{"compound": "PtSe2/BiClTe van der Waals heterostructure", "method": "HSE06 with a spin-orbit shift", "calculated lower sheet's gap [eV]": 1.337, "calculated upper sheet's gap [eV]": 1.741}
{"compound": "Bi2Se3/GeSe van der Waals heterostructure", "method": "HSE06 with a spin-orbit shift", "remark": "unreliable, as it has next to no gap", "calculated lower sheet's gap [eV]": 1.819, "calculated upper sheet's gap [eV]": 0.792}
{"compound": "WS2/BiTeBr van der Waals heterostructure", "method": "HSE06 with a spin-orbit shift", "calculated lower sheet's gap [eV]": 1.226, "calculated upper sheet's gap [eV]": 2.044}
{"compound": "Bi2Te2S/PtO2 van der Waals heterostructure", "method": "HSE06 with a spin-orbit shift", "calculated lower sheet's gap [eV]": 3.463, "calculated upper sheet's gap [eV]": 0.576}
{"compound": "GeBi2Te4/Cu2WS4 van der Waals heterostructure", "method": "HSE06 with a spin-orbit shift", "calculated lower sheet's gap [eV]": 2.485, "calculated upper sheet's gap [eV]": 0.532}
{"compound": "BiClTe on WSeTe", "method": "HSE06 with a spin-orbit shift", "calculated lower sheet's gap [eV]": 1.493, "calculated upper sheet's gap [eV]": 1.337}
{"compound": "GeBi2Te4/MoSeTe van der Waals heterostructure", "method": "HSE06 with a spin-orbit shift", "calculated lower sheet's gap [eV]": 1.592, "calculated upper sheet's gap [eV]": 0.532}
{"compound": "BiClTe/HfS3 van der Waals heterostructure", "method": "HSE06 with a spin-orbit shift", "calculated lower sheet's gap [eV]": 1.937, "calculated upper sheet's gap [eV]": 1.337}
{"compound": "Bi2Te3/PbI2 van der Waals heterostructure", "method": "HSE06 with a spin-orbit shift", "calculated lower sheet's gap [eV]": 2.450, "calculated upper sheet's gap [eV]": 0.439}
{"compound": "BiOI/In2Se3-oct van der Waals heterostructure", "method": "HSE06 with a spin-orbit shift", "calculated lower sheet's gap [eV]": 1.504, "calculated upper sheet's gap [eV]": 1.938}
{"compound": "BiBrTe/MoSi2N4 van der Waals heterostructure", "method": "HSE06 with a spin-orbit shift", "calculated lower sheet's gap [eV]": 2.396, "calculated upper sheet's gap [eV]": 1.226}
{"compound": "BiTeBr/MoTe2 van der Waals heterostructure", "method": "HSE06 with a spin-orbit shift", "remark": "unreliable, as it has next to no gap", "calculated lower sheet's gap [eV]": 1.367, "calculated upper sheet's gap [eV]": 1.226}